First-principles data

DFT-r2SCAN run on HfPbSi2CGe3 in Cm finished: calculated band gap = 0.00 eV